| crystal | system | method | remark | integrated s spin density within the atom's PAW sphere [electrons] |
|---|---|---|---|---|
| amorphous InGaZnO4 with a low mass density of 5.53 g cm⁻³ | H atom (neighbours Zn at 1.75 Å (which has 2 O), Zn at 1.77 Å (3 O); nearest O at 2.61 and 2.91 Å) at an O vacancy holding two H (charge +1; as two H on metals; the missing O was bonded to 1 Ga and 2 Zn; nearest metals Zn at 1.8 Å, Ga at 2.2 Å, Zn at 2.5 Å, Zn at 3.3 Å and Ga at 3.7 Å) | HSE06 on r²SCAN geometries | a learned potential made the glass; the structure isn't a minimum in HSE06; this form is never the stable one in HSE06 | 0.154 |